1. single chlorine atom on the (10-10) face of ruthenium: transition-state theory on PBEsol (remark: the same calculation in r2SCAN+rVV10 missed its lab check on barriers) hop frequency per pathway in the easiest direction at 25 °C 310000 s⁻¹, hop frequency per pathway in the easiest direction at 100 °C 7.7e+06 s⁻¹, hop frequency per pathway in the easiest direction at 250 °C 3e+08 s⁻¹, hop frequency per pathway in the easiest direction at 400 °C 2.3e+09 s⁻¹
2. adsorbed Au monomer on Cu(111) stretched biaxially by 3%: transition-state theory on PBEsol with r²SCAN+rVV10's prefactor (remark: not checked against measurements; only a scale, as the barrier is under 3 kT) hop frequency per pathway in the easiest direction at 25 °C 6.7e+10 s⁻¹, hop frequency per pathway in the easiest direction at 100 °C 1.2e+11 s⁻¹, hop frequency per pathway in the easiest direction at 250 °C 2.3e+11 s⁻¹, hop frequency per pathway in the easiest direction at 400 °C 3.4e+11 s⁻¹
3. single zirconium atom on the (100) face of rhodium: transition-state theory on r²SCAN+rVV10 (remark: this method missed its lab check on barriers; the program warned about an electronic state) hop frequency per pathway in the easiest direction at 25 °C 0.16 s⁻¹, hop frequency per pathway in the easiest direction at 100 °C 68 s⁻¹, hop frequency per pathway in the easiest direction at 250 °C 68000 s⁻¹, hop frequency per pathway in the easiest direction at 400 °C 3.1e+06 s⁻¹
4. a single Fe adatom on Ta(110): transition-state theory on r²SCAN+rVV10 (remark: this method missed its lab check on barriers; functionals disagree on its spin) hop frequency per pathway in the easiest direction at 25 °C 200000 s⁻¹, hop frequency per pathway in the easiest direction at 100 °C 5.2e+06 s⁻¹, hop frequency per pathway in the easiest direction at 250 °C 2.2e+08 s⁻¹, hop frequency per pathway in the easiest direction at 400 °C 1.7e+09 s⁻¹
5. single Mg atom adsorbed on monolayer 1T-SnS2: transition-state theory on PBEsol with r²SCAN+rVV10's prefactor (remark: the same calculation in r2SCAN+rVV10 missed its lab check on barriers) hop frequency per pathway in the easiest direction at 25 °C 28 s⁻¹, hop frequency per pathway in the easiest direction at 100 °C 5600 s⁻¹, hop frequency per pathway in the easiest direction at 250 °C 2.3e+06 s⁻¹, hop frequency per pathway in the easiest direction at 400 °C 6.6e+07 s⁻¹
6. single niobium adatom on a bare NiAl(110) surface: transition-state theory on RPBE with r²SCAN+rVV10's prefactor (remark: the same calculation in r2SCAN+rVV10 missed its lab check on barriers) hop frequency per pathway in the easiest direction at 25 °C 6200 s⁻¹, hop frequency per pathway in the easiest direction at 100 °C 470000 s⁻¹, hop frequency per pathway in the easiest direction at 250 °C 6.6e+07 s⁻¹, hop frequency per pathway in the easiest direction at 400 °C 1e+09 s⁻¹
7. single boron atom on the (100) face of iron: transition-state theory on r²SCAN+rVV10 with RPBE's prefactor (remark: this method missed its lab check on barriers) hop frequency per pathway in the easiest direction at 25 °C 1.9e-12 s⁻¹, hop frequency per pathway in the easiest direction at 100 °C 1.9e-07 s⁻¹, hop frequency per pathway in the easiest direction at 250 °C 0.10 s⁻¹, hop frequency per pathway in the easiest direction at 400 °C 150 s⁻¹
8. adsorbed Al monomer on Mo(110) stretched biaxially by 1.5%: transition-state theory on PBEsol with r²SCAN+rVV10's prefactor (remark: not checked against measurements) hop frequency per pathway in the easiest direction at 25 °C 56000 s⁻¹, hop frequency per pathway in the easiest direction at 100 °C 2.1e+06 s⁻¹, hop frequency per pathway in the easiest direction at 250 °C 1.4e+08 s⁻¹, hop frequency per pathway in the easiest direction at 400 °C 1.4e+09 s⁻¹
9. Cu/Pt(111) (single Cu adatom, 0.25 ML N): transition-state theory on r²SCAN+rVV10 (remark: not checked against measurements; the program warned about an electronic state; the added element's arrangement is assumed) hop frequency per pathway in the easiest direction at 25 °C 1e+07 s⁻¹, hop frequency per pathway in the easiest direction at 100 °C 1.3e+08 s⁻¹, hop frequency per pathway in the easiest direction at 250 °C 2.2e+09 s⁻¹, hop frequency per pathway in the easiest direction at 400 °C 1.1e+10 s⁻¹
10. single hafnium atom on the (100) face of iridium: transition-state theory on r²SCAN+rVV10 (remark: this method missed its lab check on barriers) hop frequency per pathway in the easiest direction at 25 °C 2e-10 s⁻¹, hop frequency per pathway in the easiest direction at 100 °C 5.3e-06 s⁻¹, hop frequency per pathway in the easiest direction at 250 °C 0.59 s⁻¹, hop frequency per pathway in the easiest direction at 400 °C 370 s⁻¹
11. single rhenium atom on the (0001) face of titanium: transition-state theory on r²SCAN+rVV10 with PBEsol's prefactor (remark: this method missed its lab check on barriers) hop frequency per pathway in the easiest direction at 25 °C 5.7e+08 s⁻¹, hop frequency per pathway in the easiest direction at 100 °C 2.9e+09 s⁻¹, hop frequency per pathway in the easiest direction at 250 °C 1.8e+10 s⁻¹, hop frequency per pathway in the easiest direction at 400 °C 5.1e+10 s⁻¹
12. single niobium atom on the (0001) face of magnesium: transition-state theory on RPBE with r²SCAN+rVV10's prefactor (remark: the same calculation in r2SCAN+rVV10 missed its lab check on barriers; only a scale, as the barrier is under 3 kT) hop frequency per pathway in the easiest direction at 25 °C 2.5e+11 s⁻¹, hop frequency per pathway in the easiest direction at 100 °C 3.5e+11 s⁻¹, hop frequency per pathway in the easiest direction at 250 °C 5.2e+11 s⁻¹, hop frequency per pathway in the easiest direction at 400 °C 6.5e+11 s⁻¹
13. Re/NiSi(010) (single adatom, clean surface, Pnma setting with b shortest): transition-state theory on rev-vdW-DF2 with r²SCAN+rVV10's prefactor (remark: the same calculation in r2SCAN+rVV10 missed its lab check on barriers; probably depends on the cell's size; the thin slab distorts; the surface is metastable, as it has a lower form) hop frequency per pathway in the easiest direction at 25 °C 1.5e-30 s⁻¹, hop frequency per pathway in the easiest direction at 100 °C 5.6e-22 s⁻¹, hop frequency per pathway in the easiest direction at 250 °C 3.3e-12 s⁻¹, hop frequency per pathway in the easiest direction at 400 °C 8.5e-07 s⁻¹
14. Sn monomer on the bare WC(0001) surface with W termination: transition-state theory on RPBE with r²SCAN+rVV10's prefactor (remark: the same calculation in r2SCAN+rVV10 missed its lab check on barriers) hop frequency per pathway in the easiest direction at 25 °C 3.3e+08 s⁻¹, hop frequency per pathway in the easiest direction at 100 °C 1.7e+09 s⁻¹, hop frequency per pathway in the easiest direction at 250 °C 1.1e+10 s⁻¹, hop frequency per pathway in the easiest direction at 400 °C 3.1e+10 s⁻¹
15. Cr_1 on monolayer WS2: transition-state theory on HSE06//r²SCAN+rVV10 with r²SCAN+rVV10's prefactor (remark: the same calculation in r2SCAN+rVV10 missed its lab check on barriers; only a scale, as the barrier is under 3 kT) hop frequency per pathway in the easiest direction at 100 °C 3.4e+11 s⁻¹, hop frequency per pathway in the easiest direction at 250 °C 7e+11 s⁻¹, hop frequency per pathway in the easiest direction at 400 °C 1e+12 s⁻¹
16. single W adatom on graphene with its in-plane lattice constant expanded by 1.5% in both directions: transition-state theory on PBEsol (remark: the same calculation in r2SCAN+rVV10 missed its lab check on barriers; assumes that the spin changes freely along the path; functionals disagree on its spin; the prefactor is assumed, and may be tenfold off) hop frequency per pathway in the easiest direction at 25 °C 1.2e+06 s⁻¹, hop frequency per pathway in the easiest direction at 100 °C 3.4e+07 s⁻¹, hop frequency per pathway in the easiest direction at 250 °C 1.6e+09 s⁻¹, hop frequency per pathway in the easiest direction at 400 °C 1.5e+10 s⁻¹
17. lone Ag adatom on biaxially stretched single-layer WSe2 (3% tensile strain): transition-state theory on r²SCAN+rVV10 (remark: this method missed its lab check on barriers; only a scale, as the barrier is under 3 kT) hop frequency per pathway in the easiest direction at 25 °C 5.9e+10 s⁻¹, hop frequency per pathway in the easiest direction at 100 °C 1e+11 s⁻¹, hop frequency per pathway in the easiest direction at 250 °C 1.9e+11 s⁻¹, hop frequency per pathway in the easiest direction at 400 °C 2.6e+11 s⁻¹
18. single oxygen atom on the (0001) face of osmium: transition-state theory on r²SCAN+rVV10 (remark: this method missed its lab check on barriers) hop frequency per pathway in the easiest direction at 25 °C 0.21 s⁻¹, hop frequency per pathway in the easiest direction at 100 °C 120 s⁻¹, hop frequency per pathway in the easiest direction at 250 °C 170000 s⁻¹, hop frequency per pathway in the easiest direction at 400 °C 9.5e+06 s⁻¹
19. one adsorbed Au atom on a (110)-oriented W substrate compressed by 1.5% along both in-plane directions: transition-state theory on PBEsol with r²SCAN+rVV10's prefactor (remark: not checked against measurements) hop frequency per pathway in the easiest direction at 25 °C 4e+07 s⁻¹, hop frequency per pathway in the easiest direction at 100 °C 2.9e+08 s⁻¹, hop frequency per pathway in the easiest direction at 250 °C 2.8e+09 s⁻¹, hop frequency per pathway in the easiest direction at 400 °C 1e+10 s⁻¹
20. single V atom adsorbed on monolayer 1T-HfS2: transition-state theory on r²SCAN+rVV10 (remark: this method missed its lab check on barriers; relaxed in another spin state, of nearly the same energy; may depend on the cell and k-mesh) hop frequency per pathway in the easiest direction at 25 °C 1.5 s⁻¹, hop frequency per pathway in the easiest direction at 100 °C 520 s⁻¹, hop frequency per pathway in the easiest direction at 250 °C 410000 s⁻¹, hop frequency per pathway in the easiest direction at 400 °C 1.7e+07 s⁻¹